Pd14FeNb [P4/mmm, No. 123], neutral palladium vacancy (VPd) (site 3 of 5), 32-atom cell, from the pure elements by PBEsol → energy of formation 1.84 eV
ZnGa5O8 [I-4m2], neutral O vacancy (next to 4 Ga), 28-atom cell, from the pure elements by HSE06 (remark: doubtful: it includes the strain energy of another functional's geometry) → energy of formation 3.63 eV
TiSi4C5 [I-4, No. 82], neutral titanium vacancy (VTi), 40-atom cell, from the pure elements by AM05 (remark: doubtful: it includes the strain energy of another functional's geometry) → energy of formation 7.14 eV
Cd3Hg2Se2Te3 [Cm], neutral Te vacancy (next to 4 Cd), 30-atom cell, from the pure elements by optB88-vdW (remark: doubtful: it includes the strain energy of another functional's geometry) → energy of formation 2.04 eV
Co6IrTi [P4/mmm, No. 123], neutral cobalt vacancy (VCo) (next to 8 Co and 4 Ti), 32-atom cell, from the pure elements by r²SCAN (remark: doubtful) → energy of formation 1.53 eV
Nb4C2SiSn [P-6m2], neutral Si-on-Sn antisite, 32-atom cell, from the pure elements by WC (remark: doubtful: it includes the strain energy of another functional's geometry) → energy of formation 0.03 eV
Sc4Sb3Se [Pmm2, No. 25], neutral antisite scandium on the antimony sublattice (ScSb) (site 1 of 3), 32-atom cell, from the pure elements by SOGGA (remark: doubtful: it includes the strain energy of another functional's geometry) → energy of formation 3.57 eV
V2AgScO7 [C2, No. 5], neutral oxygen vacancy (Vac_O) (site 3 of 4), 33-atom cell, from the pure elements by r²SCAN → energy of formation 4.43 eV
La2Fe2GeSi [P4mm], neutral Fe vacancy, 24-atom cell, from the pure elements by HSE06 (remark: doubtful: it includes the strain energy of another functional's geometry) → energy of formation -0.04 eV
Mo2CaGe2C [P4/mmm, No. 123], neutral antisite calcium on the molybdenum sublattice (CaMo), 24-atom cell, from the pure elements by PET-OMat-S (machine-learned potential) → energy of formation 1.89 eV
Al2Ru3TaTi4 [P4mm, No. 99], neutral titanium vacancy (VTi) (site 4 of 4), 40-atom cell, from the pure elements by PET-OMAD-S (machine-learned potential) → energy of formation 1.38 eV
Sc8Ge3BiTe4 [R-3m], neutral Ge-on-Te antisite (site 2 of 2), 32-atom cell, from the pure elements by PBEsol → energy of formation 1.72 eV
CdSnSe2 [P-1], neutral H interstitial, 24-atom cell, from the pure elements by PET-MAD-S 1.6+D3(BJ) (machine-learned potential) → energy of formation 1.25 eV
Ni2Cr [I4/mmm, No. 139], neutral nickel vacancy (VNi), 27-atom cell, Ni-rich by r²SCAN+rVV10 (remark: doubtful: it includes the strain energy of another functional's geometry) → energy of formation 2.14 eV
AlIn3Zn2O8 [R-3m, No. 166], neutral oxygen interstitial (O_i), 28-atom cell, from the pure elements by LDA (remark: doubtful: it includes the strain energy of another functional's geometry) → energy of formation 1.13 eV
In2LaKCl6 [R3, No. 146], neutral chlorine vacancy (VCl) (site 2 of 2), 30-atom cell, from the pure elements by HSE06 → energy of formation 3.85 eV